Simulation summary

| compound | case | theory | result |
|---|---|---|---|
| wurtzite AlN with Ti on 2.08% of the cation sites and C on 2.08% of the anion sites | stress-free, one quasi-random Al47TiCN47 cell, lowest unconstrained path found for polarization reversal in 48 formula units | r²SCAN+rVV10 | V‡ per cation site 21.26 Å3; saddle-point c/a ratio 1.609; computed band-gap energy (at the transition state) 3.83 eV |
| Ca:Hf0.75Zr0.25O2 in the non-polar Pbcn phase, with Ca on 3.12% of cation sites and compensating V_O on 1.56% of O sites | fully relaxed, single Hf23Zr8CaO63 SQS | r²SCAN+rVV10 | cell volume normalized per cation site 36.39 Å3 |
| polar orthorhombic (Pca21) ZrO2 with La on 6.25% of the cation sites and compensating vacancies on 1.56% of the O sites | (001) film at -1% biaxial strain, one quasi-random Zr30La2O63 cell, uniform polarization reversal with the polar and spacer layers swapping roles | r²SCAN+rVV10 | V‡ per cation site 34.13 Å3; computed band-gap energy (at the transition state) 4.00 eV |
| Ca/Sn co-substituted GaN in the layered hexagonal phase, kept flat, with cation-site fractions of 12.5% and 12.5%, respectively | fully relaxed, single Ga36Ca6Sn6N48 SQS | r²SCAN+rVV10 | cell volume normalized per cation site 24.10 Å3; lattice parameter ratio c/a 1.366 |
| antipolar orthorhombic (Pbca) Hf0.5Zr0.5O2 with Al on 12.5% of the cation sites and compensating vacancies on 3.12% of the O sites | clamped to the polar phase's (111) plane at -2% biaxial strain, in its own lowest orientation, one quasi-random Hf14Zr14Al4O62 cell | r²SCAN+rVV10 | cell volume normalized per cation site 32.03 Å3; mean of the two in-plane normal stresses (positive in tension) -4.8 GPa |
| w-AlN with 12.5% of the cation sites occupied by Mg and 12.5% by Zr (dopants filling adjacent c-planes in sequence) | mechanically free, Al36Mg6Zr6N48 cell, lowest of the unconstrained pathways found for reversing the polarization of 48 formula units | r²SCAN+rVV10 | V‡ per cation site 22.78 Å3; saddle-point c/a ratio 1.637; computed band-gap energy (at the transition state) 2.45 eV |
| oxygen-deficient Hf0.75Zr0.25O2 in the antipolar Pbca phase, with 6.25% of oxygen sites empty and no charge compensation | fully relaxed, single Hf24Zr8O60 SQS | r²SCAN+rVV10 | cell volume normalized per cation site 32.83 Å3 |
| polar orthorhombic (Pca21) Hf0.5Zr0.5O2 with La on 3.12% of the cation sites and H on 1.56% of the anion sites | stress-free, one quasi-random Zr16Hf15LaO63H cell, uniform polarization reversal through the tetragonal structure | r²SCAN+rVV10 | V‡ per cation site 33.90 Å3; computed band-gap energy (at the transition state) 4.67 eV |